Calculated properties

compound; symmetry; method; formation energy per atom [eV atom⁻¹]
ScGaO3; C2/c; r2SCAN meta-GGA; -2.97